| crystal | system | functional | remark | result |
|---|---|---|---|---|
| threefold-coordinated Si atom bonded to two Si and one O, close to the SiO₂/Si(001) interface | 1.2 Å into the Si from interface 1, total charge 0, reaction: Si-H → H in one of that atom's back bonds | RPBE | one path at one site in one model; the same calculation in HSE06 missed its lab check | barrier for the forward reaction 1.89 eV; reverse energy barrier 0.08 eV; energy of reaction (final minus initial state) 1.81 eV |
| V_O defect in the interface region of a-Al₂O₃ on a-InGa₃Zn₂O₈ | 6.7 Å into the amorphous InGa3Zn2O8 from interface 2, total charge +1, reaction: H in the O vacancy → the vacancy + H on a nearby anion | DFT-r2SCAN | one path at one site in one model; an end point may not be fully relaxed; more than one step, with one saddle converged; not checked against measurements | barrier for the forward reaction 1.24 eV |
| intact In–O bond near the amorphous SiO₂/amorphous InGaZnO₄ interface | 1.8 Å into the amorphous InGaZnO4 from interface 1, total charge 0, reaction: among the atoms of In-O + HF, a step that breaks In-O, In-O, Zn-O, Zn-F, Zn-O and O-H and forms In-O, In-F, Zn-O, Zn-O and O-H | DFT-r2SCAN | one path at one site in one model; a more direct path may be much lower; may include a change elsewhere in the stack; not checked against measurements | barrier for the forward reaction 1.05 eV; reverse energy barrier 1.13 eV |
| a C dangling bond (backed by three Si) near the interface of SiO2 on the polar faces of 4H-SiC | 0.8 Å into the 4H-SiC from interface 2, the C face, (000-1), of 4H-SiC against SiO2, total charge 0, reaction: C-H + H2O → C-OH + H2 | r2SCAN+rVV10 | one path at one site in one model; the reactants have a lower arrangement; not checked against measurements | barrier for the forward reaction 5.98 eV; energy of reaction (final minus initial state) 2.33 eV |